{"compound": "thermal (plasma-free) ALD of Mo on Mo(111), Mo(C6H6)2 + N2H4 chemistry", "system": "doses: 10 Pa for 2 s then 100 Pa for 10 s, with 5 s purges", "method": "a mean-field microkinetic model on RPBE//rev-vdW-DF2 (worse than guessing on published processes)", "remark": "this model missed its lab check; the model has no sink for the precursor's carbon, so any that stays limits growth; saturation is unsure, as dense layers rebuild the surface; no growth of Mo; that may be false, as this functional puts deposition too far uphill", "net Mo growth per cycle at 100 °C [atoms/nm²]": 0.00, "net Mo growth per cycle at 200 °C [atoms/nm²]": 0.00, "net Mo growth per cycle at 300 °C [atoms/nm²]": 0.00, "net Mo growth per cycle at 400 °C [atoms/nm²]": 0.00}